Simulation summary

OsIr2 [Immm, no. 71], (010)-oriented surface by r²SCAN -> work function 4.92 eV
Nb6O [Fddd, no. 70], (103)-oriented surface by PBEsol -> work function 4.49 eV
LiGaSn [P63mc], (11-20) surface by r²SCAN -> work function 3.91 eV
Y6RhSe5 [C2/m, no. 12], (131)-oriented surface by r²SCAN -> work function 2.89 eV
Ho2Pt [Pnma], (010) surface by r²SCAN -> work function 3.20 eV
OsPt2 [Immm, no. 71], (101)-oriented surface by r²SCAN -> work function 5.46 eV
Nd2Ni2In [Cmmm, no. 65], (010)-oriented surface, no spin by r²SCAN -> work function 4.12 eV
LiAuAl2 [Fm-3m, no. 225], (210)-oriented surface by r²SCAN -> work function 3.62 eV
Pd2AlO6 [Pbcn], (120) surface by r²SCAN -> work function 7.15 eV
AcRhSi3 [Cmmm], (111) surface by r²SCAN -> work function 3.67 eV
Ir3PtP2 [I41md, no. 109], (110)-oriented surface by r²SCAN -> work function 5.23 eV
spinel Sn2GeN4, (311)-oriented surface by r2SCAN+rVV10 -> work function 6.16 eV
HfZr2Ge [P42/n, no. 86], (101)-oriented surface by PBEsol -> work function 3.68 eV
Ca5Al2 [Ibam], (021) surface by r²SCAN -> work function 3.01 eV
FeCoSi2 [P21], (101) surface by r²SCAN -> work function 4.99 eV
CuZnAl [F-43m, no. 216], (100)-oriented surface by r²SCAN -> work function 3.90 eV